formula & system & theory & remark & result \\
\hline
amorphous HfO2 with 6.7 OH/nm² & reaction O-H* + GaCl3 → O-GaCl2* + HCl, 1.19 nm² cell & HSE06-D3(BJ)//r²SCAN+rVV10 & not checked against measurements; one patch of a glass that a learned potential made & reaction energy to the fully separated products, referenced to the separated reactants -0.96 eV \\
clean W(110) & reaction [C2H3O2]* + HfCp(OMe)3 → OMe* + [C2H3O2]Hf(C5H5)(OMe)2* (HfCp(OMe)3 = (cyclopentadienyl)trimethoxohafnium) at a full inhibitor layer of acetic acid (bound by AcOH → C2H3O2* + ½ H2; 7.4 per nm²), less one molecule per cell,, 1.48 nm² cell, gas at 10 Pa & transition-state theory on r²SCAN+rVV10 & not checked against measurements; from a constrained structure, not a true saddle; with estimated vibrations & log10 of the rate constant from the adsorbed state in s⁻¹ at 250 °C -36.4 \\
clean Ru(0001) & HfI4 adsorbed on a full inhibitor layer of bis(dimethylamino)dimethylsilane (bound by SiMe2(NMe2)2 → SiC6H17N2* + ½ H2; 1.9 per nm²), less one molecule per cell,, 1.57 nm² cell & transition-state theory on optB88-vdW//r²SCAN+rVV10 & not checked against measurements; with estimated vibrations & Arrhenius E_des for intact molecular desorption at 250 °C 3.57 eV; log10 of the molecular desorption rate constant in s⁻¹ at 150 °C -24.0; log10 of the molecular desorption rate constant in s⁻¹ at 250 °C -15.9; log10 of the molecular desorption rate constant in s⁻¹ at 350 °C -10.4 \\
clean Cu(100) & reaction [C4H9S]* + HfCl4 → Cl* + [C4H9S]HfCl3 at a full inhibitor layer of butanethiol (bound by BuSH → C4H9S* + ½ H2; 5.9 per nm²), less one molecule per cell,, 1.01 nm² cell & rev-vdW-DF2//r²SCAN+rVV10 & not checked against measurements; the reference layer relaxed to a lower form & reaction energy to the adsorbed products, relative to the separated reactants 0.00 eV; reaction energy to the fully separated products, referenced to the separated reactants 0.61 eV \\
bare TiN(100) & reaction [C5H7O2]* + Ru(cymene)(chd) → [C5H7O2]Ru(cymene)* + chd (Ru(cymene)(chd) = (1,3-cyclohexadiene)(p-cymene)ruthenium) at a full inhibitor layer of acetylacetone (enol) (bound by Hacac → C5H7O2* + ½ H2; 3.4 per nm²), less one molecule per cell,, 1.78 nm² cell & optB88-vdW//r²SCAN+rVV10 & not checked against measurements; a higher saddle may lie on the way; from a constrained structure, not a true saddle & ΔE_TS (vs. separated reactants) 1.96 eV \\
SiO2 (amorphous, dried, strained exposed Si, 1.4 free OH/nm²) & reaction Ru(EtCp)2 → RuC14H17* + H* (Ru(EtCp)2 = bis(ethylcyclopentadienyl)ruthenium) at a full inhibitor layer of aniline (bound by aniline → C6H6N* + H*; 1.4 per nm²), less one molecule per cell,, 1.45 nm² cell & ωB97M-V//r²SCAN+rVV10 & not checked against measurements; one patch of a glass that a learned potential made; the slab has a lower form & reaction energy to the adsorbed products, relative to the separated reactants -2.17 eV \\
clean Mo(110) & reaction C2H5* + H2 → C2H6 + H* at a full inhibitor layer of iodoethane (bound by EtI → C2H5* + I*; 2.6 per nm²), 1.54 nm² cell, gas at 10 Pa & transition-state theory on r²SCAN+rVV10 & this method missed its lab check on layers' densities and losses; a lower path may exist; the saddle may be that of another motion & Arrhenius E_a of the reaction from the adsorbed state at 250 °C 0.49 eV; log10 of the forward prefactor in s⁻¹ at 250 °C, with the adsorbed state as the initial state 9.8; log10 of the rate constant from the adsorbed state in s⁻¹ at 250 °C 5.1; lg(k_rev/s⁻¹), T = 250 °C -0.4; log10 of the reaction probability at 250 °C -7.0 \\